First-principles data

crystal; space group; theory; Drude plasma energy (in the basal plane) [eV]; Drude plasma energy (along c) [eV]; resistivity times mean free path, ρλ (mean over directions) [10⁻¹⁶ Ω m²]; resistivity times mean free path, ρλ (in the basal plane) [10⁻¹⁶ Ω m²]; resistivity times mean free path, ρλ (along c) [10⁻¹⁶ Ω m²]; Poisson's ratio (Hill average)
HfRu2Cd; P4/mmm; GGA-PBEsol; 4.548; 5.058; 9.160; 9.299; 8.894; 0.322